Simulation summary

* lithium aluminum diselenide (LiAlSe₂) [I-42d, no. 122]: HSE06+BSE refractive index at 589 nm with excitons 2.424
* ordered Si₁.₅Ge₀.₅N₂O [P1, no. 1]: HSE06+BSE refractive index at 589 nm with excitons 1.956
* inverse spinel magnesium orthostannate [Imma, no. 74]: HSE06+BSE refractive index at 589 nm with excitons 1.920
* 2H-SiC [P63mc]: HSE06+BSE refractive index at 589 nm with excitons 2.696; vs expt.: refractive index = 2.6686 (2H, at 500 nm)
* Ge2 N2 O1 [Cmc2₁, no. 36]: HSE06+BSE refractive index at 589 nm with excitons 2.062; vs expt.: Ge2 N2 O1 (phase not stated): refractive index = 1.8 (film, GeO2 layer nitrided by long ammonia anneal)
* Al1 B1 N2 [Pc, no. 7], uniaxial [001] strain of +1%: G0W0+BSE refractive index at 589 nm with excitons 2.229
* Sr4Br3Cl5 [Pm], +5.4% shear strain between [100] and [010]: HSE06+BSE refractive index at 589 nm with excitons 1.862
* calcium magnesium dioxide (CaMgO₂) [P4/nmm, no. 129]: G0W0+BSE refractive index at 589 nm with excitons 1.919
* B4 magnesium selenide, biaxial ε_∥ = -2.4%, (10-10) plane: G0W0+BSE refractive index at 589 nm with excitons 2.243; vs expt.: unstrained MgSe (phase not stated): refractive index = 2.44 (at 589 nm)
* dimagnesium silicate (Mg₂SiO₄) [P-3m1, no. 164], uniaxial [11-20] strain of +2.4%: HSE06+BSE refractive index at 589 nm with excitons 1.751; vs expt.: unstrained Mg2SiO4 (forsterite): refractive index = 1.67 (at 589 nm, single value for birefringent crystal)
* B1 Na1 S4 Si1 [I-4, no. 82]: HSE06+BSE refractive index at 589 nm with excitons 2.457
* ordered Mg₀.₇₅Zn₀.₂₅O [Pmmm, no. 47], biaxial ε_∥ = +1.2%, (001) plane: HSE06+BSE refractive index at 589 nm with excitons 1.932
* Cu1 K1 Mg1 S2 [P2/c, no. 13], [001]–[010] shear strain: +1.5%: HSE06+BSE refractive index at 589 nm with excitons 2.268
* Ruddlesden-Popper Ba2ZrO4 [I4/mmm], +6.75% shear strain between [110] and [001]: HSE06+BSE refractive index at 589 nm with excitons 2.171
* magnesium sulphide (MgS) [P4₂/mnm, no. 136]: HSE06+BSE refractive index at 589 nm with excitons 2.220; vs expt.: MgS (halite type, Fm-3m): refractive index = 2.272 (at 589 nm)
* hafnium dioxide (HfO₂) [Pca2₁, no. 29], uniaxial [010] strain of -2%: HSE06+BSE refractive index at 589 nm with excitons 2.252; vs expt.: unstrained HfO2 (phase not stated): refractive index = 2.08 (at 600 nm, 298 K)
* tetragonal strontium tin oxide: HSE06+BSE refractive index at 589 nm with excitons 2.040
* ordered Ba₀.₅Sr₂.₅SiO₅ [Fmm2, no. 42]: G0W0+BSE refractive index at 589 nm with excitons 1.877
* cubic BZO, uniaxial ε_[001] = +2%, ε_⊥ = 0: G0W0+BSE refractive index at 589 nm with excitons 2.241
* aluminium nitride (AlN) [P4₂/mnm, no. 136], P = 3 GPa: HSE06+BSE refractive index at 589 nm with excitons 2.137; vs expt.: AlN (P63mc) at ambient pressure: refractive index = 2.15 (infrared)
* Al1 Lu2 O6 Y1 [R-3, no. 148]: HSE06+BSE refractive index at 589 nm with excitons 2.067
* ordered Cs₀.₅Rb₀.₅InO₂ [I-4, no. 82]: HSE06+BSE refractive index at 589 nm with excitons 2.104
* GaSbO4 [P2/c]: HSE06+BSE refractive index at 589 nm with excitons 2.105
* Mg4O3S [I-42m], at 12 GPa: HSE06+BSE refractive index at 589 nm with excitons 2.028
* cubic zirconium oxide [Fm-3m, no. 225]: HSE06+BSE refractive index at 589 nm with excitons 2.433; vs expt.: refractive index = 2.15 (cubic, single crystal, at 589 nm)
* BiGaO3 [Cm], +1% biaxial strain in the (001) plane: HSE06+BSE refractive index at 589 nm with excitons 2.379
* tetragonal SiS2 [I-42d]: HSE06+BSE refractive index at 589 nm with excitons 2.495
* Ac2O3 [P-3m1]: HSE06+BSE refractive index at 589 nm with excitons 2.199
* ordered MgS₀.₅Se₀.₅ [R-3m, no. 166], biaxial ε_∥ = +0.5%, (0001) plane: G0W0+BSE refractive index at 589 nm with excitons 2.566
* ordered NaLiS₀.₅Se₀.₅ [P4mm, no. 99]: HSE06+BSE refractive index at 589 nm with excitons 2.353
* ilmenite-type calcium tin oxide, uniaxial [11-20] strain of -2%: HSE06+BSE refractive index at 589 nm with excitons 2.005
* Be3N2 [P63/mmc]: HSE06+BSE refractive index at 589 nm with excitons 2.215